## amorphous In-Ga mixed oxide with a molar In-to-Ga ratio of 1:2, O atom (bonded to 1 In and 2 Ga; to 1 In and 3 Ga without the defect; 3.20 Å from the defect) at an O vacancy (charge +2; the missing O was bonded to 2 In and 1 Ga; nearest metals In at 2.1 Å, Ga at 2.2 Å, In at 2.5 Å, In at 2.9 Å and In at 3.1 Å)
r2SCAN results
remark: such values missed their lab check; a learned potential made the glass; includes a lasting rearrangement of the glass; the sign means little, as η is near 1
C_Q(¹⁷O): 3.85 MHz
EFG asymmetry parameter η: 0.96

## interstitial-type O defect near the boundary of non-crystalline HfO2 on non-crystalline In2O3, 1.7 Å into the amorphous HfO2 from interface 2, bonded to 2 In + 1 O at charge +2, bonded to 2 Hf + 1 In at charge -2
HISS results
remark: one site in one model; a metastable level in HSE06; not converged with the cell's size; its depth differs with its charge; the same calculation in HSE06 missed its lab check
+2/+1 CTL referenced to the VBM of amorphous In2O3: 2.06 eV
+1/0 CTL referenced to the VBM of amorphous In2O3: 2.14 eV

## trigonally bonded (sp²) a-BN, reaction B-N + HCl → B-Cl + H-N of one molecule with one B-N bond, at one 1.44 Å bond picked as typical, with the attacked B bonded to 3 N, and the leaving N to 3 B at angles of 110° and 119° to the bond, at the transition state
r2SCAN+rVV10 results
remark: the glass is a bond-switching model; the highest of 2 saddles; a higher saddle may lie on the way
q_Bader(attacked B): 2.26 e
net atomic charge of the leaving N from Bader analysis: -2.14 e
Bader charge of the molecule-derived Cl: -0.52 e
QTAIM charge of the transferred H atom: 0.41 e

## atomic Cl adsorbed on Al/Rh-terminated RhAl(110) precovered with 7.9 CH per nm², 1.01 nm² cell
rev-vdW-DF2 results
remark: this method missed its lab check on clean surfaces; the surface itself rearranges; the search may have missed a lower arrangement of the layer
adsorption energy (negative values indicate binding): -3.61 eV
ΔΔE_ads vs. clean surface (positive = weaker binding): -0.07 eV

## zinc substituting for silicon near the interface of amorphous SiO2 on amorphous InGaZnO4, model 2, 5.7 Å into the amorphous SiO2 from interface 2, at a site bonded to 4 O, Fermi level at the VBM of amorphous InGaZnO4, against hcp Zn and Si
HSE06 results
remark: one site in one model; not converged with the cell's size; a hybrid's energy for a metal is a doubtful reference; not checked against measurements
ΔH_f (q = 0): 8.58 eV

## amorphous InGaZnO4, O atom (bonded to 2 Ga and 2 Zn; 3.35 Å from the defect) at an O vacancy with one H 2.7 Å away (charge -1; as H on metal; the missing O was bonded to 1 In and 3 Zn; the metals nearest to the vacant site are In at 1.4 Å, Zn at 2.2 Å, Zn at 2.4 Å, Zn at 3.0 Å and In at 3.2 Å)
LAK on r2SCAN geometries results
remark: such values missed their lab check; a learned potential made the glass; metals trap two of the electrons, and in HSE06 such forms are almost never as stable as charge +1; includes a lasting rearrangement of the glass; the sign means little, as η is near 1
C_Q(¹⁷O): -4.10 MHz

## IrSi [Pnma], Cl migration by the interstitial mechanism, in the fastest direction, along [010], under 1 bar of Cl2, as if the solution stayed dilute and no compound formed
r2SCAN+rVV10 + harmonic transition-state theory on rescaled r2SCAN geometries and vibrations results
remark: not checked against measurements; the small cell strains the interstitial, raising its energy; the small cell strains the saddle, raising its energy
log10 permeability in atoms/(m·s) at 100 °C: -61.4
log10 permeability in atoms/(m·s) at 400 °C: -26.4
log10 permeability in atoms/(m·s) at 800 °C: -10.1

## Al(Me-amd)Cl2 adsorbed on Al/Cu-terminated θ-CuAl2(101), Me-amd: N,N'-dimethylacetamidinate
detailed balance with unit sticking on rev-vdW-DF2 results
remark: this method missed its lab check on binding energies; some starts fell apart, so it may be short-lived
log10 k_des (s⁻¹) at 200 °C: 3.6
log10 k_des (s⁻¹) at 300 °C: 6.3
log10 k_des (s⁻¹) at 400 °C: 8.1

## clean Ta(110), ordered monolayer of the sulfonic acid C6H6O3S (R-SO3H → RSO3* + ½ H2, R = phenyl)
BEEF-vdW on rev-vdW-DF2 geometries results
remark: this kind of calculation missed its lab check; at one density or more, a packing with broken molecules is lower, so the layer may not last; at one density or more, a ring has leant over, and binds through its carbons
most stable coverage by energy per molecule (among 3.72, 4.35 and 5.21): 3.72 molecules/nm²

## single Au adatom at a close-packed step of Ir(100)
transition-state theory on r2SCAN+rVV10 results
remark: this method missed its lab check on barriers
edge-diffusion jump rate per path along the base of the step at 25 °C: 260000 s⁻¹
edge-diffusion jump rate per path along the base of the step at 100 °C: 6.7e+06 s⁻¹
edge-diffusion jump rate per path along the base of the step at 250 °C: 2.7e+08 s⁻¹
edge-diffusion jump rate per path along the base of the step at 400 °C: 2.1e+09 s⁻¹

## extra Rh atom in H-free amorphous silicon oxycarbide with 9% C, charge -1, mean over cells' lowest sites
r2SCAN results
remark: this method missed its lab check; the glass is a bond-switching model
d_NN of Rh: 2.11 Å

## Si(100)-(2×1), with one Br on each dimer atom, one impact of a neutral 5 eV H atom, incident along the normal, aimed at a point 0.1 Å from the highest Si atom, on a line that passes 0.77 Å from Br 2.1 Å above the top and 0.10 Å from Si at the top, slab at 0 K
PBEsol on r2SCAN geometries results
remark: not checked against measurements; a longer run might end differently; one trajectory, not a mean
long-term energy change, relaxed H-bearing slab and sputtered species at rest, relative to the intact slab plus the free H projectile: -0.98 eV

## clean InAs (111)B substrate with the (2×2) surface structure, reaction HCl(g) → Cl* + H* (dissociative adsorption) at two atoms of one trimer (bare As and bare As), 1.92 nm² cell
r2SCAN+rVV10 results
TS distance between the Cl and As atoms that become bonded: 2.93 Å
TS distance between the H and As atoms that become bonded: 1.53 Å
R(Cl-H) in the transition-state geometry, bond broken: 2.15 Å
lower limit of the transition-state imaginary frequency: 420 1/cm

## (0001)-oriented hexagonal La2O3 with a hydroxylated surface carrying 10.0 OH sites per nm², surface O atom (bonded to O and 3 La; 2.6 Å below the adsorbate-free surface's top heavy atom) beside reacted Cl2 (split into 2 × Cl (on La)), coverage 0.83 per nm²
r2SCAN ΔSCF on r2SCAN+rVV10 geometries results
remark: its lab check passed, but had no case like this; one of several forms of this termination; the surface is metastable, as it has a lower form; the substrate's O line converged slowly; other products may be lower; a little less sure, as it converged slowly
O 1s core-level shift with respect to the substrate line: 2.78 eV
final-state contribution to the O 1s core-level shift relative to the substrate peak: 0.42 eV

## bare alpha-Al2O3 (1-102), surface O atom (bonded to 3 Al, and to C of the adsorbate; 0.2 Å above the adsorbate-free surface's top heavy atom) beside intact adsorbed acetic acid, coverage 0.82 per nm²
r2SCAN ΔSCF on r2SCAN+rVV10 geometries results
remark: at best metastable, as a reacted form is lower
binding energy E_b of the oxygen 1s level with respect to the vacuum level of the surface without adsorbates (calibrated to one measured line): 537.33 eV
O 1s core-level shift with respect to the substrate line: 1.31 eV
initial-state O 1s chemical shift referenced to the substrate signal: 1.35 eV
final-state contribution to the O 1s core-level shift relative to the substrate peak: -0.04 eV

## gas-phase dissociation SiF3(iPr-amd) → SiF3 + iPr-amd, iPr-amd: N,N'-diisopropylacetamidinato
ωB97M-V//ωB97X-D3(BJ) results
remark: not checked against measurements
energy required to break the bond at T = 0 K: 4.87 eV